First-principles data

Calculations on substitutional Pb on the Al site in GaAl3N4 (gallium aluminum nitride) (space group P-43m, No. 215) (substitution level 1/12) with PBEsol yield a cell length a of 4.467 Å, an average distance from the impurity site to the 4 nearest atoms of 2.243 Å and a relative change in volume per atom of 4.180 %.
With PBEsol, we obtain for the (1 1 0) surface of TiSi (titanium silicide) (space group Fm-3m, No. 225) (5.3 Å thick film) a surface energy of 2.20 J m-2.
With r2SCAN, we obtain for Bi2FeRuO6 (bismuth iron ruthenium oxide) (space group R3, No. 146) a DOS within ~0.4 eV of EF of 0.502 states/eV per atom, a spin polarization P close to the Fermi level of -9.46 % and a maximum local spin moment of 3.933 Bohr magnetons.
With PBE, we obtain for CdIn6As4Sb3 (space group P1, No. 1) (near pair) an E_int of the pair (< 0 for attraction) of 0.104 eV.